Al<sub>2</sub>BaS<sub>4</sub> in Cccm; evGW0@r2SCAN; calculated bandgap 5.6 eV; vs experimental value: Al2BaS4 (cubic, Pa-3): band gap 4.1 eV
Ag<sub>2</sub>LiPSe<sub>4</sub> in I-42m; PET-OMAD-S (machine-learned potential); volume 24 Å3/atom
ZrTi2Fe3 in P4/mmm; OFR2; electronic density of states near the Fermi level (within about 0.2 eV) 0.322 states/eV per atom
CoSrAsO<sub>6</sub> (11-20) surface in P312, slab thickness = 9.7 Å; PBEsol+U (remark: doubtful: it includes the strain energy of another functional's geometry); surface energy per unit area 0.9 J m⁻²
AlIn<sub>2</sub>PSb<sub>2</sub> (100) surface in I-4m2, slab thickness = 6.6 Å; LDA; VBM depth below vacuum 4.9 eV
Al<sub>3</sub>GaBAs<sub>5</sub> (11-20) surface in R3m, slab thickness = 5.8 Å; HSEsol; calculated minimum direct band gap 0.445 eV
Pd<sub>4</sub>CaGe<sub>2</sub> (001) surface in P4<sub>2</sub>/mnm, slab thickness = 3.9 Å; r²SCAN; surface energy per unit area 1.3 J m⁻²
SnNb<sub>3</sub>S<sub>6</sub> in P6<sub>3</sub>22, substitutional vanadium impurity at the Nb site (site 2 of 2), on 1 of 12 sublattice sites; SG4; electronic density of states near the Fermi level (within about 0.4 eV) 0.346 states/eV per atom
ordered Ta<sub>0.5</sub>Nb<sub>0.5</sub>C in P-3m1; r²SCAN; a-axis lattice constant 3.698 Å; c-axis length 8.862 Å
ordered Ta<sub>0.25</sub>Nb<sub>0.75</sub>As<sub>0.5</sub>P<sub>0.5</sub> in C2, neutral vacancy on the As sublattice (site 1 of 2), 32-atom simulation cell, with respect to the elemental phases; r²SCAN; ΔE<sub>f</sub> 4.1 eV
IrRhAl4 in C2/m, (010) surface, 5.4 Å film; r2SCAN+SOC; calculated bandgap 0.0 eV
TiHf<sub>5</sub>N<sub>6</sub> in P2/m, neutral vacancy on the Hf sublattice (site 2 of 3), 24-atom supercell; HSE06; electronic density of states near the Fermi level (within about 0.4 eV) 0.236 states/eV per atom
Rh<sub>4</sub>Mg<sub>8</sub>Ca in C2/m; MGGAC; electronic density of states near the Fermi level (within about 0.4 eV) 0.478 states/eV per atom
CuBi<sub>2</sub>O<sub>4</sub> in P4/ncc, substitutional Pt impurity at the Cu site, on 1 of 4 sublattice sites; HSE06 (remark: not the ground state; doubtful: it includes the strain energy of another functional's geometry); ΔE<sub>sub</sub> 0.3 eV
Al<sub>2</sub>Cu<sub>2</sub>Ni, slab cut parallel to the (010) plane, ~7 Å thick ({001} of the parent tetragonal lattice), outermost Al replaced by Sn; PBEsol (remark: doubtful); electronic density of states near the Fermi level (within about 0.2 eV) 0.455 states/eV per atom
AgAu<sub>5</sub> (10-10) surface in P-62m, slab thickness = 8.6 Å; HSE06 (remark: doubtful: it includes the strain energy of another functional's geometry); surface energy per unit area 1.0 J m⁻²